DFT results

According to r2SCAN, interstitial H in amorphous In-Ga-Zn-O with an In:Ga:Zn atomic ratio of 3:1:1 (-1 charge, hydroxyl H on an O linked to Zn at 2.10 Å and In at 2.30, 2.36 Å, next O at 2.07 Å from H) (remark: a learned potential made the glass; this method's wavenumbers just missed their lab check) has an O-H stretching vibration wavenumber without anharmonic correction of 3447 cm⁻¹, a R_O-H of 0.981 Å and a Bader charge on H of 0.59 e.

According to PBEsol + harmonic transition-state theory on rescaled r2SCAN geometries and vibrations, C interstitial migration in scandium trialuminide (Al3Sc) (No. 221) (remark: not checked against measurements) has a log₁₀ D (D in m²/s) at 100 °C of -31.1, a log₁₀ D (D in m²/s) at 400 °C of -19.6, a log₁₀ D (D in m²/s) at 800 °C of -14.4, an effective activation energy of diffusivity, −kB d(ln D)/d(1/T), at 400 °C of 1.89 eV and a log10 of the diffusion pre-exponential factor D0 (m²/s) at 400 °C of -5.5.

At the HSE06 ΔSCF on r2SCAN geometries level, a defect pair of N-site C and N-site O in boron nitride (BN) (No. 216) (charge 0, atom: B with 1 C at 1.52 Å, 2 N at 1.54 Å and 1 O at 1.74 Å, 1.5 Å from the defect) (remark: such values missed their lab check, which had only other elements) shows a B 1s BE shift vs. pristine crystal of -0.37 eV.

According to r2SCAN on HSE06 geometries, a defect pair of O-site F and O-site F in α-quartz silica (charge -1, spin 1/2, about C1 symmetry, nucleus: Si with 3 O at 1.65 to 1.68 Å and 1 Si at 2.35 Å, 2.35 Å from the atom with the most spin) (remark: this charge is never the stable one; the isotropic part lacks core polarization) has an isotropic hyperfine interaction with the ²⁹Si nucleus of -517 MHz and an anisotropic ²⁹Si hyperfine constant b (A∥ = a + 2b) of -25.0 MHz.